First-principles data

Formula, Space group, System, Theory, Density of electronic states g(E) within roughly 0.4 eV on either side of the Fermi level [states/eV per atom]
Mg₂YSiGe, "Cmmm, No. 65", (1+1) SL, WC, 0.428
MoCr₂, "Fd-3m, No. 227", -, DFT (LDA), 1.375